Simulation summary

Q: What does r2SCAN+D3(BJ)-ATM give for Rh$_6$CuAl$_5$ (space group Cmmm)?
A: The density of states N(E) averaged over approximately E$_F$ ± 0.4 eV is 0.254 states/eV per atom.